Computed values

compound	symmetry	functional	remark	heat of formation [eV/atom]
Nb₄TaC₂N₃	P6̄m2	DFT-PBEsol	-	-0.91
Sn₂Pt₂S₂Te₅Se	Cm	DFT-r2SCAN	doubtful: it relaxed to a cell whose proportions differ from the given one's by over 8%	-0.29
PbZn₃Se₂Te₂	Cm	PET-OMAD-S (machine-learned potential)	-	-0.40
Hg₂Mg₂STe₂Se	Amm2	DFT-r2SCAN	-	-0.73